Calculated properties

We ran DFT (r2SCAN) on hexagonal BaPd2Au3 in P6/mmm, No. 191 and found that its mean net atomic charge of Ba from Bader analysis is 1.36 e, its mean net atomic charge of Pd from Bader analysis is -0.19 e and its mean net atomic charge of Au from Bader analysis is -0.33 e.

When triclinic C15H13F2NO4 in P-1, No. 2 is calculated with r2SCAN+rVV10, the mean net atomic charge of C from Bader analysis is 0.43 e, the mean net atomic charge of H from Bader analysis is 0.07 e, the mean net atomic charge of O from Bader analysis is -1.18 e, the mean net atomic charge of N from Bader analysis is -1.31 e and the mean net atomic charge of F from Bader analysis is -0.67 e.